* Sc3In2N5 (space group Immm, #71), +3% biaxial strain parallel to (100): DFT-r2SCAN (remark: doubtful) static dielectric constant κ 64.7
* Na5NpO6 (space group C2/m, #12), +2.25% biaxial strain parallel to (100): DFT-PBEsol static dielectric constant κ 14.7
* MgZn2O3 (space group P3m1, #156): DFT-PBEsol (remark: doubtful) static dielectric constant κ 8.6
* CaLaPTe (space group R3m): SG4 (remark: doubtful) static dielectric constant κ 19.2
* distrontium silicate (space group I4/mmm, #139): DFT-PBEsol static dielectric constant κ 16.1
* potassium monouranate (space group I4/mmm, #139): DFT-PBEsol static dielectric constant κ 12.9
* UCd2O5 (space group C2/c): DFT-PBEsol static dielectric constant κ 14.9
* ScYAl2O6 (space group P-3m1, #164): DFT-PBEsol static dielectric constant κ 17.1